Calculated properties

hybrid DFT (HSE06) predicts that antiperovskite MgCo₃C (remark: doubtful; without LO-TO splitting) has a highest optical phonon frequency at Γ of 609 cm⁻¹.

DFT (r2SCAN) gives lithium oxide [#136] (-2.4% biaxial strain in the (110) plane) an ε_zz (z normal to the (110) plane) of 0.628 %.

DFT (PBEsol) predicts that Sc₂S [#164] (+2.4% uniaxial strain along [1-100]) has a DOS within ~0.2 eV of E_F of 0.973 states/eV per atom, an avg. Fermi velocity v_F of 2.207 10⁵ m/s, an E_strained − E_unstrained of 3.951 meV/atom and an axial stress under uniaxial loading (tensile positive) of 2.419 GPa.

SCAN predicts that AlGa₃P₂Sb₂ [#156] (-2% uniaxial strain along [11-20]) has a DOS within ~0.2 eV of E_F of 0.028 states/eV per atom.